Computed values

Within HSE06 + SOC, electrons in Zn2Sn2As3P [C2] is found to have a thermoelectric power (TEP) at 300 K with doping of 1e+18 per cubic centimetre of -160 uV/K, a thermoelectric power (TEP) at 300 K with doping of 1e+19 per cubic centimetre of -50 uV/K and a thermoelectric power (TEP) at 300 K with doping of 1e+20 per cubic centimetre of -69 uV/K.
Within HSE06 + SOC, holes in triclinic SrSi7P10 [P1] is found to have a thermoelectric power (TEP) at 300 K with doping of 1e+18 per cubic centimetre of 584 uV/K, a thermoelectric power (TEP) at 300 K with doping of 1e+19 per cubic centimetre of 387 uV/K, a thermoelectric power (TEP) at 300 K with doping of 1e+20 per cubic centimetre of 198 uV/K and a thermoelectric power (TEP) at 300 K with doping of 1e+21 per cubic centimetre of 46 uV/K.
Within HSE06 + SOC, electrons in tetragonal ordered Mg0.5Hg0.25Zn0.25S [I-42m] is found to have a thermoelectric power (TEP) at 300 K with doping of 1e+18 per cubic centimetre of -305 uV/K, a thermoelectric power (TEP) at 300 K with doping of 1e+19 per cubic centimetre of -129 uV/K and a thermoelectric power (TEP) at 300 K with doping of 1e+20 per cubic centimetre of -35 uV/K.
Within DFT-HSE06, holes in rhombohedral sodium terbium selenide NaTbSe2 [R-3m] is found to have a thermoelectric power (TEP) at 300 K with doping of 1e+18 per cubic centimetre of 538 uV/K, a thermoelectric power (TEP) at 300 K with doping of 1e+19 per cubic centimetre of 343 uV/K, a thermoelectric power (TEP) at 300 K with doping of 1e+20 per cubic centimetre of 170 uV/K and a thermoelectric power (TEP) at 300 K with doping of 1e+21 per cubic centimetre of 73 uV/K.
Within HSE06 + SOC, electrons in monoclinic ordered Mg0.125Zn0.875O [Cm] is found to have a thermoelectric power (TEP) at 300 K with doping of 1e+18 per cubic centimetre of -325 uV/K, a thermoelectric power (TEP) at 300 K with doping of 1e+19 per cubic centimetre of -145 uV/K and a thermoelectric power (TEP) at 300 K with doping of 1e+20 per cubic centimetre of -39 uV/K.
Electrons in delta-WO3 was studied in r²SCAN + SOC, where its thermoelectric power (TEP) at 300 K with doping of 1e+18 per cubic centimetre equals -564 uV/K, its thermoelectric power (TEP) at 300 K with doping of 1e+19 per cubic centimetre equals -366 uV/K, its thermoelectric power (TEP) at 300 K with doping of 1e+20 per cubic centimetre equals -169 uV/K and its thermoelectric power (TEP) at 300 K with doping of 1e+21 per cubic centimetre equals -29 uV/K.
Holes in tetragonal AlAgSiO4 [I-4] was studied in HSE06 + SOC (remark: The holes are so heavy that they may hop rather than move in bands, which the calculation assumes), where its thermoelectric power (TEP) at 300 K with doping of 1e+18 per cubic centimetre equals 786 uV/K, its thermoelectric power (TEP) at 300 K with doping of 1e+19 per cubic centimetre equals 587 uV/K, its thermoelectric power (TEP) at 300 K with doping of 1e+20 per cubic centimetre equals 390 uV/K and its thermoelectric power (TEP) at 300 K with doping of 1e+21 per cubic centimetre equals 199 uV/K.
Within HSE06 + SOC, holes in MgTiNi2Sb2 [I-42d] is found to have a thermoelectric power (TEP) at 300 K with doping of 1e+18 per cubic centimetre of 439 uV/K, a thermoelectric power (TEP) at 300 K with doping of 1e+19 per cubic centimetre of 251 uV/K, a thermoelectric power (TEP) at 300 K with doping of 1e+20 per cubic centimetre of 117 uV/K and a thermoelectric power (TEP) at 300 K with doping of 1e+21 per cubic centimetre of 55 uV/K.
Within HSE06 + SOC, electrons in monoclinic gallium sulfide Ga2S3 [Cm] is found to have a thermoelectric power (TEP) at 300 K with doping of 1e+18 per cubic centimetre of -368 uV/K, a thermoelectric power (TEP) at 300 K with doping of 1e+19 per cubic centimetre of -185 uV/K, a thermoelectric power (TEP) at 300 K with doping of 1e+20 per cubic centimetre of -99 uV/K and a thermoelectric power (TEP) at 300 K with doping of 1e+21 per cubic centimetre of -35 uV/K.
Electrons in orthorhombic Cs2SiAs2 [Ibam] was studied in r²SCAN + SOC, where its thermoelectric power (TEP) at 300 K with doping of 1e+18 per cubic centimetre equals -638 uV/K, its thermoelectric power (TEP) at 300 K with doping of 1e+19 per cubic centimetre equals -440 uV/K, its thermoelectric power (TEP) at 300 K with doping of 1e+20 per cubic centimetre equals -250 uV/K and its thermoelectric power (TEP) at 300 K with doping of 1e+21 per cubic centimetre equals -85 uV/K.
Within r²SCAN + SOC, electrons in tetragonal Al2SiTe [I-42d] is found to have a thermoelectric power (TEP) at 300 K with doping of 1e+18 per cubic centimetre of -486 uV/K, a thermoelectric power (TEP) at 300 K with doping of 1e+19 per cubic centimetre of -292 uV/K, a thermoelectric power (TEP) at 300 K with doping of 1e+20 per cubic centimetre of -122 uV/K and a thermoelectric power (TEP) at 300 K with doping of 1e+21 per cubic centimetre of -34 uV/K.
Holes in triclinic indium tin oxide In4Sn3O12 [P1] was studied in HSE06 + SOC (remark: The holes are so heavy that they may hop rather than move in bands, which the calculation assumes), where its thermoelectric power (TEP) at 300 K with doping of 1e+18 per cubic centimetre equals 765 uV/K, its thermoelectric power (TEP) at 300 K with doping of 1e+19 per cubic centimetre equals 567 uV/K, its thermoelectric power (TEP) at 300 K with doping of 1e+20 per cubic centimetre equals 369 uV/K and its thermoelectric power (TEP) at 300 K with doping of 1e+21 per cubic centimetre equals 178 uV/K.
Holes in tetragonal strontium indium tantalum oxide Sr2InTaO6 [I4/m] was studied in r²SCAN + SOC, where its thermoelectric power (TEP) at 300 K with doping of 1e+18 per cubic centimetre equals 774 uV/K, its thermoelectric power (TEP) at 300 K with doping of 1e+19 per cubic centimetre equals 576 uV/K, its thermoelectric power (TEP) at 300 K with doping of 1e+20 per cubic centimetre equals 378 uV/K and its thermoelectric power (TEP) at 300 K with doping of 1e+21 per cubic centimetre equals 186 uV/K.
Electrons in trigonal barium strontium niobium oxide Ba3SrNb2O9 [P-3m1] was studied in HSE06 + SOC, where its thermoelectric power (TEP) at 300 K with doping of 1e+18 per cubic centimetre equals -642 uV/K, its thermoelectric power (TEP) at 300 K with doping of 1e+19 per cubic centimetre equals -447 uV/K, its thermoelectric power (TEP) at 300 K with doping of 1e+20 per cubic centimetre equals -265 uV/K and its thermoelectric power (TEP) at 300 K with doping of 1e+21 per cubic centimetre equals -100 uV/K.
Within r²SCAN + SOC, electrons in orthorhombic ordered Ba0.5Sr1.5Ge [Pmc2_1] (remark: The undoped crystal's own electrons and holes change the coefficient by 10 μV/K or more up to 10¹⁸ per cm³ at 600 K and up to 10¹⁹ at 900 K, and the second set's often at heavier doping and lower temperature too. Those values hang on the gap, and on giving electrons and holes the same relaxation time. r2SCAN usually makes a gap too narrow. HSE06 gives these bands a gap of 0.54 eV) is found to have a thermoelectric power (TEP) at 300 K with doping of 1e+18 per cubic centimetre of -321 uV/K, a thermoelectric power (TEP) at 300 K with doping of 1e+19 per cubic centimetre of -145 uV/K and a thermoelectric power (TEP) at 300 K with doping of 1e+20 per cubic centimetre of -46 uV/K.
Electrons in triclinic YKHP3O10 [P-1] was studied in r²SCAN + SOC, where its thermoelectric power (TEP) at 300 K with doping of 1e+18 per cubic centimetre equals -415 uV/K, its thermoelectric power (TEP) at 300 K with doping of 1e+19 per cubic centimetre equals -223 uV/K and its thermoelectric power (TEP) at 300 K with doping of 1e+20 per cubic centimetre equals -75 uV/K.
Within HSE06 + SOC, holes in Y2VO4(AsO4) [I-4m2] is found to have a thermoelectric power (TEP) at 300 K with doping of 1e+18 per cubic centimetre of 701 uV/K, a thermoelectric power (TEP) at 300 K with doping of 1e+19 per cubic centimetre of 503 uV/K, a thermoelectric power (TEP) at 300 K with doping of 1e+20 per cubic centimetre of 307 uV/K and a thermoelectric power (TEP) at 300 K with doping of 1e+21 per cubic centimetre of 140 uV/K.
Within r²SCAN + SOC, holes in CaZrTeO6 [P-31c] (remark: The holes are so heavy that they may hop rather than move in bands, which the calculation assumes) is found to have a thermoelectric power (TEP) at 300 K with doping of 1e+18 per cubic centimetre of 823 uV/K, a thermoelectric power (TEP) at 300 K with doping of 1e+19 per cubic centimetre of 625 uV/K, a thermoelectric power (TEP) at 300 K with doping of 1e+20 per cubic centimetre of 426 uV/K and a thermoelectric power (TEP) at 300 K with doping of 1e+21 per cubic centimetre of 229 uV/K.
Holes in DyAuPb [F-43m] was studied in DFT-HSE06, where its thermoelectric power (TEP) at 300 K with doping of 1e+18 per cubic centimetre equals -14 uV/K, its thermoelectric power (TEP) at 300 K with doping of 1e+19 per cubic centimetre equals 149 uV/K, its thermoelectric power (TEP) at 300 K with doping of 1e+20 per cubic centimetre equals 108 uV/K and its thermoelectric power (TEP) at 300 K with doping of 1e+21 per cubic centimetre equals 25 uV/K.
Electrons in orthorhombic strontium magnesium oxide SrMgO2 [Pnma] was studied in r²SCAN + SOC, where its thermoelectric power (TEP) at 300 K with doping of 1e+18 per cubic centimetre equals -371 uV/K, its thermoelectric power (TEP) at 300 K with doping of 1e+19 per cubic centimetre equals -184 uV/K and its thermoelectric power (TEP) at 300 K with doping of 1e+20 per cubic centimetre equals -54 uV/K.
Within HSE06 + SOC, electrons in Na3SbO4 [P2/c] is found to have a thermoelectric power (TEP) at 300 K with doping of 1e+18 per cubic centimetre of -376 uV/K, a thermoelectric power (TEP) at 300 K with doping of 1e+19 per cubic centimetre of -188 uV/K and a thermoelectric power (TEP) at 300 K with doping of 1e+20 per cubic centimetre of -56 uV/K.
Within HSE06 + SOC, electrons in tetragonal Sr3BaSb2O [I4mm] is found to have a thermoelectric power (TEP) at 300 K with doping of 1e+18 per cubic centimetre of -335 uV/K, a thermoelectric power (TEP) at 300 K with doping of 1e+19 per cubic centimetre of -153 uV/K and a thermoelectric power (TEP) at 300 K with doping of 1e+20 per cubic centimetre of -45 uV/K.
Within HSE06 + SOC, holes in CsBiO2 [C2/c] is found to have a thermoelectric power (TEP) at 300 K with doping of 1e+18 per cubic centimetre of 674 uV/K, a thermoelectric power (TEP) at 300 K with doping of 1e+19 per cubic centimetre of 476 uV/K, a thermoelectric power (TEP) at 300 K with doping of 1e+20 per cubic centimetre of 282 uV/K and a thermoelectric power (TEP) at 300 K with doping of 1e+21 per cubic centimetre of 112 uV/K.
Electrons in trigonal Sn2TeS6 [P-31m] was studied in HSE06 + SOC, where its thermoelectric power (TEP) at 300 K with doping of 1e+18 per cubic centimetre equals -570 uV/K, its thermoelectric power (TEP) at 300 K with doping of 1e+19 per cubic centimetre equals -374 uV/K, its thermoelectric power (TEP) at 300 K with doping of 1e+20 per cubic centimetre equals -192 uV/K and its thermoelectric power (TEP) at 300 K with doping of 1e+21 per cubic centimetre equals -65 uV/K.
Within r²SCAN + SOC, electrons in tetragonal CdCuAgSiS4 [I-4] is found to have a thermoelectric power (TEP) at 300 K with doping of 1e+18 per cubic centimetre of -298 uV/K, a thermoelectric power (TEP) at 300 K with doping of 1e+19 per cubic centimetre of -125 uV/K and a thermoelectric power (TEP) at 300 K with doping of 1e+20 per cubic centimetre of -34 uV/K.
Electrons in triclinic ordered Sb2Se0.75S2.25 [P-1] was studied in r²SCAN + SOC, where its thermoelectric power (TEP) at 300 K with doping of 1e+18 per cubic centimetre equals -526 uV/K, its thermoelectric power (TEP) at 300 K with doping of 1e+19 per cubic centimetre equals -330 uV/K, its thermoelectric power (TEP) at 300 K with doping of 1e+20 per cubic centimetre equals -145 uV/K and its thermoelectric power (TEP) at 300 K with doping of 1e+21 per cubic centimetre equals -16 uV/K.
Within r²SCAN + SOC, electrons in CdIn4As4S [R3m] (remark: The undoped crystal's own electrons and holes change the coefficient by 10 μV/K or more up to 10¹⁸ per cm³ at 600 K and up to 10¹⁸ at 900 K, and the second set's often at heavier doping and lower temperature too. Those values hang on the gap, and on giving electrons and holes the same relaxation time. r2SCAN usually makes a gap too narrow. HSE06 gives these bands a gap of 0.39 eV) is found to have a thermoelectric power (TEP) at 300 K with doping of 1e+18 per cubic centimetre of -95 uV/K and a thermoelectric power (TEP) at 300 K with doping of 1e+19 per cubic centimetre of -37 uV/K.
Electrons in monoclinic calcium tungsten oxide Ca3WO6 [C2/m] was studied in r²SCAN + SOC, where its thermoelectric power (TEP) at 300 K with doping of 1e+18 per cubic centimetre equals -626 uV/K, its thermoelectric power (TEP) at 300 K with doping of 1e+19 per cubic centimetre equals -428 uV/K, its thermoelectric power (TEP) at 300 K with doping of 1e+20 per cubic centimetre equals -237 uV/K and its thermoelectric power (TEP) at 300 K with doping of 1e+21 per cubic centimetre equals -78 uV/K.
Within r²SCAN + SOC, electrons in monoclinic Sn2GeF8 [C2/m] is found to have a thermoelectric power (TEP) at 300 K with doping of 1e+18 per cubic centimetre of -619 uV/K, a thermoelectric power (TEP) at 300 K with doping of 1e+19 per cubic centimetre of -423 uV/K, a thermoelectric power (TEP) at 300 K with doping of 1e+20 per cubic centimetre of -240 uV/K and a thermoelectric power (TEP) at 300 K with doping of 1e+21 per cubic centimetre of -91 uV/K.
Within HSE06 + SOC, holes in tetragonal magnesium titanium oxide Mg2TiO4 [P4_122] is found to have a thermoelectric power (TEP) at 300 K with doping of 1e+18 per cubic centimetre of 768 uV/K, a thermoelectric power (TEP) at 300 K with doping of 1e+19 per cubic centimetre of 570 uV/K, a thermoelectric power (TEP) at 300 K with doping of 1e+20 per cubic centimetre of 372 uV/K and a thermoelectric power (TEP) at 300 K with doping of 1e+21 per cubic centimetre of 178 uV/K.
Holes in hexagonal magnesium titanium oxide Mg2Ti3O8 [P6_3mc] was studied in r²SCAN + SOC (remark: The holes are so heavy that they may hop rather than move in bands, which the calculation assumes), where its thermoelectric power (TEP) at 300 K with doping of 1e+18 per cubic centimetre equals 826 uV/K, its thermoelectric power (TEP) at 300 K with doping of 1e+19 per cubic centimetre equals 628 uV/K, its thermoelectric power (TEP) at 300 K with doping of 1e+20 per cubic centimetre equals 430 uV/K and its thermoelectric power (TEP) at 300 K with doping of 1e+21 per cubic centimetre equals 234 uV/K.
Electrons in orthorhombic ordered Hg0.25Zn0.75S [Pmn2_1] was studied in r²SCAN + SOC, where its thermoelectric power (TEP) at 300 K with doping of 1e+18 per cubic centimetre equals -274 uV/K, its thermoelectric power (TEP) at 300 K with doping of 1e+19 per cubic centimetre equals -108 uV/K and its thermoelectric power (TEP) at 300 K with doping of 1e+20 per cubic centimetre equals -29 uV/K.